Within PBEsol, Hᵢ[0] in hexagonal close-packed Pd (36-atom cell) is found to have a maximum displacement of a host atom from its unrelaxed position of 0.026 Å.

Within PBEsol, Geᵢ[0] in wurtzite-derived MgGeN₂ (32-atom cell) is found to have a maximum displacement of a host atom from its unrelaxed position of 1.158 Å.